We ran r2SCAN+SOC on hole transport in Ba1 C1 I1 N1 O1 (Pnma, No. 62) and found that its S (300 K, doping 1e+18 cm⁻³) is 632 μV/K, its S (300 K, doping 1e+19 cm⁻³) is 434 μV/K, its S (300 K, doping 1e+20 cm⁻³) is 242 μV/K and its S (300 K, doping 1e+21 cm⁻³) is 66 μV/K.
We ran HSE06+SOC on electrons in BaTeF6 (Fdd2) and found that its S (300 K, doping 1e+18 cm⁻³) is -654 μV/K, its S (300 K, doping 1e+19 cm⁻³) is -456 μV/K, its S (300 K, doping 1e+20 cm⁻³) is -261 μV/K and its S (300 K, doping 1e+21 cm⁻³) is -84 μV/K.
When electrons in Zr2ON2 (P1) is calculated with HSE06+SOC, the S (300 K, doping 1e+18 cm⁻³) is -443 μV/K, the S (300 K, doping 1e+19 cm⁻³) is -249 μV/K, the S (300 K, doping 1e+20 cm⁻³) is -89 μV/K and the S (300 K, doping 1e+21 cm⁻³) is -20 μV/K.
When electron carriers in Ca1 Ga1 La1 O4 (Pnma, No. 62) is calculated with HSE06+SOC, the S (300 K, doping 1e+18 cm⁻³) is -396 μV/K, the S (300 K, doping 1e+19 cm⁻³) is -205 μV/K and the S (300 K, doping 1e+20 cm⁻³) is -63 μV/K.